First-principles data

## orthorhombic RuNbO$_{4}$ (Cmmm)
DFT (PBE) results
longitudinal speed of sound in a polycrystal: 7.310 km/s
transverse speed of sound in a polycrystal: 3.555 km/s
elastic Debye temperature: 527.5 K

## tetragonal silicon dioxide (I4$_{1}$/amd)
DFT (PBEsol) results
remark: doubtful: it includes the strain energy of another functional's geometry
energy relative to the I-42d structure: 131.8 meV/atom

## orthorhombic Ta$_{2}$Nb$_{3}$P$_{5}$ (Amm2)
PET-OMAD-S (machine-learned potential) results
energy of formation: -1.07 eV per atom

## rhombohedral BaTiO3 (R3m), -1.5% uniaxial strain along [0001]
DFT (PBEsol) results
energy relative to the unstrained cell: 2.326 meV/atom
uniaxial stress, positive in tension: -3.810 GPa

## nitratine (sodium nitrate) (R$\bar{3}$c), (0001) in-plane biaxial strain of -0.75%
DFT (PBEsol) results
calculated band gap: 2.99 eV

## cristobalite-like boron phosphate, under uniaxial strain of +0.5% in the [100] direction
DFT (PBE) results
energy relative to the unstrained cell: -0.010 meV/atom
uniaxial stress, positive in tension: 0.580 GPa

## rhombohedral GeSi$_{3}$ (R3m), (0001) in-plane biaxial strain of +1.5%
DFT (PBEsol) results
volume: 21.6 Å³ per atom

## trigonal Mo$_{2}$SSe$_{2}$Te (P3m1), (0001) in-plane biaxial strain of +1.5%
PBE+D3(BJ) results
lattice constant a: 3.348 Å
lattice constant c: 12.71 Å
density: 6.858 g/cm³
mean distance to the nearest neighbour: 2.532 Å
shortest distance from Te to its first shell of neighbours: 2.714 Å
longest distance from Te to its first shell of neighbours: 2.714 Å